Calculated properties

formula	case	functional	remark	core-level Co 2p3/2 binding-energy shift (relative to the substrate's own line) [eV]
bare Co(0001) slab	surface Co atom (bonded to 9 Co, and to O of the adsorbate; 0.1 Å above the adsorbate-free surface's top heavy atom; one of 2 alike) beside the adsorbed product of the step H2O → OH* + H* (H2O dissociates at a bond to H), coverage 1.19 per nm²	RPBE ΔSCF on r2SCAN+rVV10 geometries	the product may have lower forms; about the mean of a spin-split line	-0.14
pristine CoSi2(111) terminated by a complete Si–Co–Si triple layer	surface Co atom (bonded to 7 Si, and to I of the adsorbate; 0.5 Å below the adsorbate-free surface's top heavy atom; one of 2 alike) beside intact adsorbed TiI4, coverage 0.91 per nm²	PBEsol ΔSCF on r2SCAN+rVV10 geometries	its lab check passed, but had no case like this; partly dissociated, with a bond stretched by over 18%; at best metastable, as a reacted form is lower	-0.21